DFT results

Compound	Case	Functional	Remark	Core-level O 1s binding energy (from the vacuum level of the adsorbate-free surface, calibrated to one measured line) [eV]	Core-level O 1s binding-energy shift (relative to the substrate's own line) [eV]
hydroxylated (001) surface of monoclinic HfO2 with 7.6 bridging OH groups per nm²	O atom (bonded to H and O; accepting an H bond from O, donating an H bond to O) of intact adsorbed H2O2, coverage 0.95 per nm²	HSE06 ΔSCF on r2SCAN+rVV10 geometries	its lab check passed, but had no case like this; less sure, as electrons probably drifted into a level that the hole pulls down	538.75	3.44